Simulation summary

r2SCAN predicts that MnIn4SnS8 (R3m) (at 300 K) has a median mean free path of heat-carrying phonons of 52 nm, a median group velocity of heat-carrying phonons of 2.2 km/s and a median phonon scattering time for heat-carrying modes of 21 ps.